r²SCAN ΔSCF predicts that a missing Hf atom in hafnium orthosilicate (HfSiO₄) (I4₁/amd) (charge -4, atom: Si with 4 O at 1.58 to 1.66 Å, 3.0 Å from the defect) (remark: such values missed their lab check; the frozen core may make Si's shifts 10 to 20% too large) has a Si 2p core-level shift relative to the perfect crystal of -1.67 eV, a Si 2p initial-state CLS vs. defect-free bulk of -1.68 eV and a final-state relaxation contribution to the Si 2p BE shift from the perfect-lattice value of 0.01 eV. r²SCAN+rVV10 on rev-vdW-DF2 geometries gives an ordered monolayer of the thiol C12H26S (R-SH → RS* + ½ H2, R = dodecyl) on clean Ag(111) (5.56 molecules per nm², 2 per cell) (remark: not checked against measurements; without the metal adatoms that real thiolates bind) a monolayer formation energy per molecule from the uncoated substrate and the vapor (negative values favorable) of -1.78 eV. rev-vdW-DF2//r²SCAN+rVV10 gives a full inhibitor layer of methanesulfonic acid (bound by MeSO3H → CH3SO3* + ½ H2) on bare TiN(100) (1.78 nm² cell, 5.6 molecules per nm²) (remark: r2SCAN+rVV10 missed its lab check on layers' densities and losses) an average reaction energy per molecule of -2.56 eV and an energy change on re-adsorption of the most loosely bound inhibitor molecule of -2.42 eV. r²SCAN+rVV10 gives a short-circuited metal-insulator-metal stack (metal: Al(001), insulator: wurtzite AlN(0001)) (8 cation planes thick, fcc Al strained to fit the film, abrupt single-domain model, at the interface that the polarization points away from) (remark: not checked against measurements; an electrode reconstructed) a 2D density of N(film)···Al(electrode) close contacts of 12.0 per nm², a length of the shortest contact between nitrogen in the film and aluminum in the electrode of 1.92 Å and an avg. contact length, film N to electrode Al of 1.94 Å. LAK on r²SCAN geometries predicts that an O atom (bonded to 1 In, 1 Ga and 2 Zn; 4.00 Å from the defect) at an O vacancy (charge +2; the missing O was bonded to 2 In and 2 Zn; nearest metals Zn at 2.1 Å, In at 2.1 Å, In at 2.5 Å, Zn at 2.7 Å and Zn at 3.3 Å) in amorphous oxide with a metal composition of In:Ga:Zn = 1:1:2 (remark: such values missed their lab check; a learned potential made the glass) has a nuclear quadrupole coupling constant C_Q of ¹⁷O of 3.06 MHz. PBEsol + non-self-consistent spin-orbit coupling on rescaled r²SCAN geometries predicts that a free-standing 0.57 nm diameter [110] nanowire of RuAl (Pm-3m) (8 atoms per repeat, as Al4Ru4, 300 K, current along the wire) (remark: not checked against measurements; functionals differ widely on its moments; its moments gain little, and may vanish with more k-points; very sensitive to the Fermi level; run without spin, though it may be magnetic) has a ballistic conductance at -0.2 eV relative to the Fermi level of 2.00 G₀, a ballistic conductance at -0.1 eV relative to the Fermi level of 1.92 G₀, a ballistic conductance at +0.1 eV relative to the Fermi level of 3.31 G₀ and a ballistic conductance at +0.2 eV relative to the Fermi level of 3.02 G₀. RPBE on rescaled r²SCAN geometries predicts that a free-standing 1.21 nm diameter [100] nanowire of CoSi (P213) (48 atoms per repeat, as Co24Si24) (remark: functionals differ widely on its moments) has an electronic density of states at the Fermi energy, N(EF) of 0.550 states/(eV atom). r²SCAN+rVV10 gives t-phase Hf₀.₅Zr₀.₅O₂ (space group P42/nmc) with 18.8 cation% Sn (stress-free, one quasi-random Hf13Zr13Sn6O64 cell) an ECN(O) of 3.1 and a mean bond length of oxygen atoms of 2.118 Å. rev-vdW-DF2 gives an ordered monolayer of the amine C6H7N (R-NH2 → RNH2*, R = phenyl) on WO₃(001) (monoclinic, clean surface) (remark: not checked against measurements; a small difference, which magnifies errors) a reaction energy per additional molecule as coverage goes from 1.84 to 3.69 nm⁻² (negative if favourable) of -1.5 eV. rev-vdW-DF2 gives an ordered monolayer of the phosphonic acid C2H7O3P (R-PO(OH)2 → RPO3H* + ½ H2, R = ethyl) on clean Co(0001) (3.17 molecules per nm², 1 per cell) (remark: this kind of calculation missed its lab check; such changes were mostly too negative) a work function difference (coated minus uncoated) of -1.53 eV. r²SCAN on r²SCAN+rVV10 geometries gives a Cl atom (bonded to Si of the surface) of reacted SiCl4 (split into Cl3Si (on O) and Cl (on Si)) on dehydrated a-SiO₂ surface carrying free OH groups (1.4 per nm²) alongside strained, exposed Si atoms (coverage 0.69 per nm²) (remark: one small patch, and a learned potential made the glass; the surface is metastable, as it has a lower form; other products may be lower) an initial-state Bader charge of Cl (no core hole) of -0.76 e, a Bader charge of Cl with the core hole (hole charge included) of 0.05 e and an adsorbate Bader electron gain in the core-hole state (overstates charge transfer) of 0.18. r²SCAN predicts that wurtzite-structure AlN with 16.7% of its cation sites occupied by Gd ((0001) film at -3% biaxial strain, one quasi-random Al40Gd8N48 cell) (remark: the same calculation in r2SCAN+rVV10 missed its lab check) has a basal-plane high-frequency permittivity ε∞,11, 3 ∥ c of 4.82 and a high-frequency dielectric constant parallel to the c axis of 4.99.